According to r²SCAN, orthorhombic IrMg8Pd2 (No. 71) has an imaginary part of the interband dielectric function at 3 eV of 9.4 and an imaginary part of the interband dielectric function at 5 eV of 3.6.